Q: What does r²SCAN molecular dynamics give for a recoiling Ga atom in cubic Ga1 P1 (F-43m) (4-fold coordinated by P, 144-atom simulation cell at 0 K) (remark: not checked against measurements)?
A: The average threshold displacement energy for any permanent damage, averaged over 6 random recoil directions is 18.8 eV, the E_d,min for any persistent damage (lowest of 10 recoil directions) is 9.52 eV, the average threshold displacement energy for a Frenkel pair (not necessarily of the PKA), 6 randomly chosen directions is 19.1 eV and the minimum threshold displacement energy, TDE, to create a Frenkel pair (struck atom or another) over 10 recoil directions is 9.52 eV.